First-principles data

Ru at the Σ5 (001) twist grain boundary in fcc Ir, substituting for Ir, 2.71 solute atoms per nm² | DFT-r2SCAN | shortest Ru–Ir interatomic distance: 2.64 angstrom | Q_Bader of solute Ru: 0.40 e | solute-induced expansion normal to the boundary (relative to the clean boundary): -0.02 angstrom